Computed values

amorphous 1:4:1 indium-gallium-zinc oxide, Ga atom (neighbours O at 1.94, 1.95, 1.99, 2.13 and 2.14 Å; H at 1.66 Å; nearest metal Zn at 2.63 Å; 1.66 Å from the defect) at an O vacancy holding two H (charge 0; as two H on metals; the missing O was bonded to 3 Ga and 1 Zn; nearest metals Ga at 1.7 Å, Ga at 2.0 Å, Ga at 2.4 Å, Zn at 2.7 Å and Ga at 3.5 Å) / r2SCAN ΔSCF (remark: not checked against measurements; a learned potential made the glass) / core-level Ga 2p binding-energy shift (relative to its element's mean in the defect-free film): -0.40 eV
amorphous Ga-Zn oxide (Ga:Zn = 5:1), Ga atom (neighbours O at 1.89, 1.90, 1.97 and 2.01 Å; H at 1.62 Å; nearest metal Ga at 2.97 Å; 1.62 Å from the defect) at an O vacancy holding two H (charge 0; as two H on metals; the missing O was bonded to 3 Ga; nearest metals Ga at 1.7 Å, Ga at 1.9 Å, Ga at 2.0 Å, Ga at 3.2 Å and Zn at 3.2 Å) / r2SCAN ΔSCF (remark: not checked against measurements; a learned potential made the glass; includes a lasting rearrangement of the glass) / core-level Ga 2p binding-energy shift (relative to its element's mean in the defect-free film): -0.32 eV